Calculated properties

Formula	Symmetry	System	Functional	Density of states within about 0.4 eV of the Fermi level [states/eV per atom]
Hf4NbN5	R-3m	Ta on the Hf site (Ta_Hf) (site 1 of 2), 25% Ta-doped	r²SCAN	0.299